DFT results

compound  case  theory  remark  result
Ge(111)-Cl surface with 6.4 nm⁻² of additional adsorbed Cl on top of one Cl per top Ge atom  reaction 1/2 Cl2(g) → Cl(surface), 1.25 nm^2 surface supercell  r2SCAN+rVV10  this method missed its lab check on metals; a rebuilt layer, which a real surface needn't reach  avg. reaction energy, zero to current coverage -1.09 eV; mean reaction energy between 4.8 nm⁻² and this coverage -1.30 eV
I/Nb(110) with 4.3 I atoms nm⁻² adsorbed on the originally clean surface  reaction HI(g) → I(surface) + 1/2 H2(g), 0.92 nm^2 surface supercell  RPBE//r2SCAN+rVV10  r2SCAN+rVV10 missed its lab check  avg. reaction energy, zero to current coverage -2.31 eV
fluorinated monoclinic ZrO<sub>2</sub>(001) with a bridging F coverage of 7.5 per nm², in which 0.9 O per nm² have been replaced by 2 F each  reaction O(surface) + F2(g) → 2 F(surface) + 1/2 O2(g), 1.07 nm^2 surface supercell  r2SCAN+rVV10  not checked against measurements; a rebuilt layer, which a real surface needn't reach  avg. reaction energy, zero to current coverage -5.02 eV
F/Au(100) with 8.9 F atoms nm⁻² adsorbed on the originally clean surface  reaction 1/2 F2(g) → F(surface), 1.34 nm^2 surface supercell  RPBE//r2SCAN+rVV10  r2SCAN+rVV10 missed its lab check; a rebuilt layer, which a real surface needn't reach  avg. reaction energy, zero to current coverage -1.50 eV; mean reaction energy between 5.9 nm⁻² and this coverage -1.42 eV
initially bare Ir(100), after adsorbing 3.4 Br per nm²  reaction HBr(g) → Br(surface) + 1/2 H2(g), 1.18 nm² cell  r2SCAN+rVV10  this method missed its lab check  avg. reaction energy, zero to current coverage -1.77 eV
initially clean InP(110) after adsorption of 8.2 I atoms per nm²  reaction 1/2 I2(g) → I(surface), 1.47 nm^2 surface supercell  r2SCAN+rVV10  this method missed its lab check on metals; a rebuilt layer, which a real surface needn't reach  avg. reaction energy, zero to current coverage -1.23 eV; mean reaction energy between 5.4 nm⁻² and this coverage -0.90 eV
diamond(111), with one H on each top C atom, after replacing 4.6 H per nm² by Cl  reaction H(surface) + 1/2 Cl2(g) → Cl(surface) + 1/2 H2(g), 0.88 nm^2 surface supercell  RPBE//r2SCAN+rVV10  r2SCAN+rVV10 missed its lab check on metals  avg. reaction energy, zero to current coverage 0.14 eV
H-capped 4H-SiC(0001) with 3.1 H per nm² swapped for Cl (one H on every top Si before exchange)  reaction H(surface) + HCl(g) → Cl(surface) + H2(g), 0.98 nm^2 surface supercell  RPBE//r2SCAN+rVV10  r2SCAN+rVV10 missed its lab check on metals; on the hexagonally stacked one of this polytype's two terraces  avg. reaction energy, zero to current coverage -0.61 eV; mean reaction energy between 1.0 nm⁻² and this coverage -0.60 eV
adatom–rest-atom Si(111)(2×2) dosed from the pristine state to 2.0 adsorbed HCl per nm²  reaction HCl(g) → HCl(surface, split or whole), 1.53 nm^2 surface supercell  r2SCAN+rVV10  this method missed its lab check on metals; a rebuilt layer, which a real surface needn't reach  avg. reaction energy, zero to current coverage -2.92 eV; mean reaction energy between 0.7 nm⁻² and this coverage -2.85 eV
F/W(100) with 10.0 F atoms nm⁻² adsorbed on the originally clean surface  reaction F(g) → F(surface), 0.80 nm^2 surface supercell  rev-vdW-DF2//r2SCAN+rVV10  r2SCAN+rVV10 missed its lab check; r2SCAN+rVV10's magnetism here may be an artefact  avg. reaction energy, zero to current coverage -5.65 eV
initially bare hexagonal La<sub>2</sub>O<sub>3</sub>(0001) surface with 2 F in place of each of 0.8 O per nm²  reaction O(surface) + 2 HF(g) → 2 F(surface) + H2O(g), 1.20 nm^2 surface supercell  r2SCAN+rVV10  not checked against measurements  avg. reaction energy, zero to current coverage -2.46 eV
Cl/Pd(111) with 15.3 Cl atoms nm⁻² adsorbed on the originally clean surface  reaction Cl(g) → Cl(surface), 0.79 nm^2 surface supercell  RPBE//r2SCAN+rVV10  r2SCAN+rVV10 missed its lab check; a rebuilt layer, which a real surface needn't reach; its electronic state is in doubt; r2SCAN+rVV10's magnetism here may be an artefact  avg. reaction energy, zero to current coverage -1.95 eV